Calculated properties

DFT (r2SCAN) predicts that a free-standing 0.75 nm thick (001) film of TiSi in Pnma, orthorhombic (12 atomic layers thick, each surface Si/Ti-terminated and cut 1.13 Å above the underlying Si/Ti layer, T = 300 K, current in the [010] direction, atomic-sphere projection) (remark: very sensitive to the Fermi level) has a share of the ballistic conductance (layer 1 from the top, Ti) of 16.7 %, a share of the ballistic conductance (layer 2 from the top, Si) of 1.0 %, a share of the ballistic conductance (layer 3 from the top, Si) of 1.2 %, a share of the ballistic conductance (layer 4 from the top, Ti) of 18.0 %, a share of the ballistic conductance (layer 5 from the top, Ti) of 11.5 % and a share of the ballistic conductance (layer 6 from the top, Si) of 1.6 %.

DFT (r2SCAN) predicts that a free-standing 1.07 nm thick (0001) film of Ru in P63/mmc, hexagonal (thickness: 5 atomic layers, top-side adsorbate: ordered N at 7.9 atoms/nm², temperature: 300 K, transport direction: [11-20], partitioning: atomic-sphere projection) has a share of the ballistic conductance (on the adsorbed N) of 1.5 %, a share of the ballistic conductance (layer 1 from the top) of 19.4 %, a share of the ballistic conductance (layer 2 from the top) of 19.2 %, a share of the ballistic conductance (layer 3 from the top) of 17.6 %, a share of the ballistic conductance (layer 4 from the top) of 17.0 % and a share of the ballistic conductance (layer 5 from the top) of 25.3 %.

DFT (r2SCAN) predicts that a free-standing 1.38 nm thick (111) film of Al in Fm-3m, cubic (6 ML, T = 300 K, I ∥ [10-1], atomic-sphere projection) has a share of the ballistic conductance (layer 1 from the top) of 18.1 %, a share of the ballistic conductance (layer 2 from the top) of 16.3 % and a share of the ballistic conductance (layer 3 from the top) of 15.6 %.

DFT (r2SCAN) predicts that a free-standing 0.76 nm thick (100) film of Rh in Fm-3m, cubic (thickness: 4 atomic layers, top-side adsorbate: ordered Cl at 6.9 atoms/nm², temperature: 300 K, transport direction: [011], partitioning: atomic-sphere projection) has a share of the ballistic conductance (on the adsorbed Cl) of 1.7 %, a share of the ballistic conductance (layer 1 from the top) of 24.8 %, a share of the ballistic conductance (layer 2 from the top) of 21.5 %, a share of the ballistic conductance (layer 3 from the top) of 22.9 % and a share of the ballistic conductance (layer 4 from the top) of 29.1 %.

DFT (r2SCAN) gives a free-standing 0.98 nm diameter [110] nanowire of TiN in Fm-3m, cubic (24 atoms per unit cell, composition Ti12N12, T = 300 K, transport along the wire axis, projected onto atomic spheres) (remark: a lower magnetic state may have been missed; magnetic here, unlike the bulk, perhaps spuriously; very sensitive to the Fermi level) a share of the ballistic conductance (on the undercoordinated atoms) of 59.0 %.

DFT (r2SCAN) predicts that a free-standing 0.78 nm thick (111) film of AlRu in Pm-3m, cubic (9 atomic planes, Al termination on each side, ordered N adsorption on the top surface at 6.5 atoms nm⁻², [10-1] transport at 300 K, from projections onto atom-centered spheres) (remark: the adsorbed layer is unstable against desorbing as molecules) has a share of the ballistic conductance (on the adsorbed N) of 3.9 %, a share of the ballistic conductance (layer 1 from the top, Al) of 0.8 %, a share of the ballistic conductance (layer 2 from the top, Ru) of 20.8 %, a share of the ballistic conductance (layer 3 from the top, Al) of 0.4 %, a share of the ballistic conductance (layer 4 from the top, Ru) of 15.8 % and a share of the ballistic conductance (layer 5 from the top, Al) of 0.6 %.

DFT (r2SCAN) gives a free-standing 3.1 nm thick (100) film of Au in Fm-3m, cubic (15 ML, T = 300 K, I ∥ [011], atomic-sphere projection) a share of the ballistic conductance (layer 1 from the top) of 6.2 %, a share of the ballistic conductance (layer 2 from the top) of 6.3 %, a share of the ballistic conductance (layer 3 from the top) of 6.8 %, a share of the ballistic conductance (layer 4 from the top) of 6.8 %, a share of the ballistic conductance (layer 5 from the top) of 6.8 % and a share of the ballistic conductance (layer 6 from the top) of 6.8 %.

DFT (r2SCAN) predicts that a free-standing 1.18 nm diameter [111] nanowire of AlPt in P213, cubic (64 atoms per unit cell, composition Al32Pt32, T = 300 K, transport along the wire axis, projected onto atomic spheres) (remark: the k-mesh may miscount a channel) has a share of the ballistic conductance (on the undercoordinated atoms) of 70.0 %.

DFT (r2SCAN) gives a free-standing 1.1 nm thick (100) film of Mo in Im-3m (7 atomic layers, with 10.1 N atoms/nm² adsorbed in an ordered layer on the top face, 300 K, current along [001], by projection on atomic spheres) (remark: magnetic here, unlike the bulk, perhaps spuriously; another spin state competes) a share of the ballistic conductance (on the adsorbed N) of 2.0 %, a share of the ballistic conductance (layer 1 from the top) of 23.6 %, a share of the ballistic conductance (layer 2 from the top) of 7.8 %, a share of the ballistic conductance (layer 3 from the top) of 11.3 %, a share of the ballistic conductance (layer 4 from the top) of 6.9 % and a share of the ballistic conductance (layer 5 from the top) of 13.0 %.

DFT (r2SCAN) gives a free-standing 0.63 nm thick (110) film of AlRh in Pm-3m, cubic (thickness: 3 atomic layers, top-side adsorbate: ordered N at 8 atoms/nm², temperature: 300 K, transport direction: [001], partitioning: atomic-sphere projection) (remark: magnetic here, unlike the bulk, perhaps spuriously; functionals differ widely on its moments; the adsorbed layer is unstable against desorbing as molecules) a share of the ballistic conductance (on the adsorbed N) of 9.9 %, a share of the ballistic conductance (layer 1 from the top, Al/Rh) of 34.1 %, a share of the ballistic conductance (layer 2 from the top, Al/Rh) of 25.8 % and a share of the ballistic conductance (layer 3 from the top, Al/Rh) of 30.2 %.

DFT (r2SCAN) predicts that a free-standing 0.68 nm thick (110) film of WSi2 in I4/mmm (3 atomic layers, with 5.6 F atoms/nm² adsorbed in an ordered layer on the top face, 300 K, current along [1-1-1], by projection on atomic spheres) (remark: magnetic here, unlike the bulk, perhaps spuriously) has a share of the ballistic conductance (on the adsorbed F) of 4.4 %, a share of the ballistic conductance (layer 1 from the top, W/Si) of 35.2 %, a share of the ballistic conductance (layer 2 from the top, W/Si) of 11.1 % and a share of the ballistic conductance (layer 3 from the top, W/Si) of 49.4 %.

DFT (r2SCAN) predicts that a free-standing 0.64 nm thick (001) film of TiSi2 in Fddd, orthorhombic (a shortest and c longest, 3 atomic planes, 5.1 N adatoms per nm² in an ordered array on the upper surface, 300 K, current ∥ [1-10], atomic-sphere projection) has a share of the ballistic conductance (on the adsorbed N) of 2.5 %, a share of the ballistic conductance (layer 1 from the top, Ti/Si) of 40.3 %, a share of the ballistic conductance (layer 2 from the top, Ti/Si) of 28.2 % and a share of the ballistic conductance (layer 3 from the top, Ti/Si) of 28.9 %.

DFT (r2SCAN) gives a free-standing 1.07 nm thick (111) film of NiAl in Pm-3m (13 atomic layers, both faces Al-terminated, 300 K, current along [10-1], by projection on atomic spheres) a share of the ballistic conductance (layer 1 from the top, Al) of 1.9 %, a share of the ballistic conductance (layer 2 from the top, Ni) of 12.3 %, a share of the ballistic conductance (layer 3 from the top, Al) of 1.7 %, a share of the ballistic conductance (layer 4 from the top, Ni) of 15.9 %, a share of the ballistic conductance (layer 5 from the top, Al) of 1.3 % and a share of the ballistic conductance (layer 6 from the top, Ni) of 16.1 %.

DFT (r2SCAN) predicts that a free-standing 1.81 nm thick (111) film of Ta in Im-3m, cubic (19 ML, T = 300 K, I ∥ [10-1], atomic-sphere projection) (remark: magnetic here, unlike the bulk, perhaps spuriously; functionals differ widely on its moments) has a share of the ballistic conductance (layer 7 from the top) of 6.5 %, a share of the ballistic conductance (layer 8 from the top) of 6.5 %, a share of the ballistic conductance (layer 9 from the top) of 6.3 % and a share of the ballistic conductance (layer 10 from the top) of 6.6 %.

DFT (r2SCAN) gives a free-standing 0.66 nm thick (100) film of CoSi in P213, cubic (projected on atom-centered spheres, at 300 K, transport along the better-conducting in-plane <100> axis, 12 atomic layers thick, two Co/Si surfaces each cut 0.87 Å above the adjacent Co/Si layer) (remark: magnetic here, unlike the bulk, perhaps spuriously; functionals differ widely on its moments) a share of the ballistic conductance (layer 1 from the top, Co) of 12.2 %, a share of the ballistic conductance (layer 2 from the top, Si) of 1.7 %, a share of the ballistic conductance (layer 3 from the top, Si) of 3.1 %, a share of the ballistic conductance (layer 4 from the top, Co) of 19.0 %, a share of the ballistic conductance (layer 5 from the top, Co) of 11.4 % and a share of the ballistic conductance (layer 6 from the top, Si) of 1.2 %.

DFT (r2SCAN) predicts that a free-standing 0.79 nm thick (001) film of Mo2N in I41/amd (12 atomic layers, 300 K, current along the more conductive in-plane <100> axis, by projection on atomic spheres) has a share of the ballistic conductance (layer 1 from the top, Mo) of 14.1 %, a share of the ballistic conductance (layer 2 from the top, N) of 1.2 %, a share of the ballistic conductance (layer 3 from the top, Mo) of 13.0 %, a share of the ballistic conductance (layer 4 from the top, Mo) of 5.6 %, a share of the ballistic conductance (layer 5 from the top, N) of 1.4 % and a share of the ballistic conductance (layer 6 from the top, Mo) of 14.8 %.

DFT (r2SCAN) gives a free-standing 0.93 nm diameter [100] nanowire of RuSi in Pm-3m, cubic (16 atoms per unit cell, composition Ru8Si8, T = 300 K, transport along the wire axis, projected onto atomic spheres) (remark: magnetic here, unlike the bulk, perhaps spuriously; functionals differ widely on its moments; its moments gain little, and may vanish with more k-points) a share of the ballistic conductance (on the undercoordinated atoms) of 79.0 %.

DFT (r2SCAN) predicts that a free-standing 1.06 nm thick (110) film of AlIr in Pm-3m, cubic (5 ML, T = 300 K, I ∥ [001], atomic-sphere projection) has a share of the ballistic conductance (layer 1 from the top, Al/Ir) of 25.7 %, a share of the ballistic conductance (layer 2 from the top, Al/Ir) of 17.2 % and a share of the ballistic conductance (layer 3 from the top, Al/Ir) of 14.2 %.

DFT (PBEsol) predicts that a free-standing 0.73 nm diameter [100] nanowire of Co in Fm-3m, cubic (periodic cell of 14 atoms, current parallel to the wire at 300 K, weighted by atomic-sphere projections) has a share of the ballistic conductance (on the undercoordinated atoms) of 85.0 %.

DFT (r2SCAN) gives a free-standing 2.26 nm thick (110) film of CuAl2 in I4/mcm (21 atomic layers, both faces Al-terminated and cut 1.35 Å above the next Al layer, 300 K, current along [001], by projection on atomic spheres) a share of the ballistic conductance (layer 1 from the top, Al) of 4.6 %, a share of the ballistic conductance (layer 2 from the top, Al) of 1.9 %, a share of the ballistic conductance (layer 3 from the top, Cu) of 10.5 %, a share of the ballistic conductance (layer 4 from the top, Al) of 1.8 %, a share of the ballistic conductance (layer 5 from the top, Al) of 4.4 % and a share of the ballistic conductance (layer 6 from the top, Al) of 2.2 %.

DFT (r2SCAN) predicts that a free-standing 1.2 nm diameter [100] nanowire of CoSi2 in Fm-3m, cubic (48 atoms per unit cell, composition Co16Si32, T = 300 K, transport along the wire axis, projected onto atomic spheres) (remark: magnetic here, unlike the bulk, perhaps spuriously; functionals differ widely on its moments; its moments gain little, and may vanish with more k-points) has a share of the ballistic conductance (on the undercoordinated atoms) of 67.0 %.

DFT (r2SCAN) predicts that a free-standing 3.1 nm thick (111) film of Cu in Fm-3m, cubic (thickness: 15 atomic layers, top-side adsorbate: ordered F at 9 atoms/nm², temperature: 300 K, transport direction: [10-1], partitioning: atomic-sphere projection) has a share of the ballistic conductance (layer 6 from the top) of 6.7 %, a share of the ballistic conductance (layer 7 from the top) of 6.7 %, a share of the ballistic conductance (layer 8 from the top) of 6.7 %, a share of the ballistic conductance (layer 9 from the top) of 6.7 %, a share of the ballistic conductance (layer 10 from the top) of 6.7 % and a share of the ballistic conductance (layer 11 from the top) of 6.7 %.

DFT (r2SCAN) gives a free-standing 1.12 nm thick (10-10) film of MoP in P-6m2 (8 atomic layers, unlike faces with the top one P-terminated, with 9.7 F atoms/nm² adsorbed in an ordered layer on the top face, 300 K, current along [0001], by projection on atomic spheres) a share of the ballistic conductance (layer 6 from the top, Mo) of 13.4 %, a share of the ballistic conductance (layer 7 from the top, P) of 1.7 % and a share of the ballistic conductance (layer 8 from the top, Mo) of 27.3 %.

DFT (r2SCAN) predicts that a free-standing 1.78 nm thick (111) film of Ir in Fm-3m, cubic (thickness: 8 atomic layers, top-side adsorbate: ordered N at 7.8 atoms/nm², temperature: 300 K, transport direction: [10-1], partitioning: atomic-sphere projection) (remark: the adsorbed layer is unstable against desorbing as molecules) has a share of the ballistic conductance (on the adsorbed N) of 1.1 %, a share of the ballistic conductance (layer 1 from the top) of 10.3 %, a share of the ballistic conductance (layer 2 from the top) of 12.6 %, a share of the ballistic conductance (layer 3 from the top) of 11.1 %, a share of the ballistic conductance (layer 4 from the top) of 11.6 % and a share of the ballistic conductance (layer 5 from the top) of 12.2 %.